HSE12s run on HfTi3C2 [P-3m1], neutral Ti vacancy, 36-atom cell finished: density of states N(E) averaged over approximately EF ± 0.4 eV = 0.521 states/eV per atom
HISS run on RuTlOCl4, S_Cl defect in a sheet, substitution level 1/16 finished: density of states N(E) averaged over approximately EF ± 0.4 eV = 0.181 states/eV per atom
GGA-PBEsol run on Ta2PtNiCu2Al2 [P-4m2] finished: density of states N(E) averaged over approximately EF ± 0.4 eV = 0.472 states/eV per atom
HLE17 run on CaYNi4Si4 [Cmmm] finished: density of states N(E) averaged over approximately EF ± 0.4 eV = 0.565 states/eV per atom
optB88-vdW run on Zr2Ge [P31m] finished: density of states N(E) averaged over approximately EF ± 0.4 eV = 0.816 states/eV per atom
WC run on Ni2SnSb [Pmmn] finished: density of states N(E) averaged over approximately EF ± 0.4 eV = 0.509 states/eV per atom
GFN1-xTB (tight binding) run on Ge5Si4C [Imm2] finished: density of states N(E) averaged over approximately EF ± 0.4 eV = 0.106 states/eV per atom
GGA-PBEsol run on Cr3Si-type Mo3Al, Bi_Mo defect, 16.7% Bi-doped finished: density of states N(E) averaged over approximately EF ± 0.4 eV = 0.771 states/eV per atom